Simulation summary

With DFT-r2SCAN, we obtain for the (101) surface of titanium telluride Ti5Te4 [I4/m] (film thickness 3.4 Å) an electron affinity χ of 4.27 eV. With DFT-r2SCAN, we obtain for the (10-10) surface of silver manganese selenide AgMnSe2 [P-3m1] (film thickness 13.0 Å) an E_vac − EF of 5.50 eV. Calculations on the (110) surface of Nowotny–Juza lithium zinc arsenide (film thickness 12.5 Å) with r2SCAN+D3(BJ) yield a surface energy of 0.80 J m-2. Calculations on the Sc-Zr-In-Ga compound ScZrInGa [P4mm] with PET-MAD-S 1.6 (machine-learned potential) yield an E_f of -0.55 eV atom⁻¹. Calculations on GaAl3As3Bi [R3m] with GFN1-xTB (tight binding) yield an incompressibility of 49 GPa. Calculations on Rb4KF5 [I4/m] with DFT-r2SCAN yield a unit-cell edge length a of 8.812 Å and a c-axis lattice parameter of 5.583 Å. With DFT-r2SCAN, we obtain for the (110) surface of potassium sodium antimonide KNa2Sb [Fm-3m] (film thickness 10.9 Å) a surface energy of 0.40 J m-2. With PBEsol+D3(BJ), we obtain for the magnesium cadmium bismuth selenide Mg6Cd9Bi2Se13 [Cm] (well-separated dopants) a computed highest occupied to lowest unoccupied eigenvalue gap of 0.170 eV.